First-principles data

When Na2PtP (No. 160) is calculated with r2SCAN, the resistivity at 300 K is 30.9 μΩ cm.
We ran r²SCAN+rVV10 on CsW3O9 (No. 191) and found that its volume is 13.9 Å³ per atom.
When TlPb2BiTe4 (C2/m) is calculated with r²SCAN+rVV10, the formation energy is -0.40 eV per atom.
We ran r2SCAN on MoPtAl (No. 216) and found that its share of sunlight that a flat surface absorbs is 47 %, its plasmonic quality −ε1/ε2 at 633 nm is 0.00, its reflectance at 633 nm is 54 % and its transmittance of daylight through a film 10 nm thick is 12 %.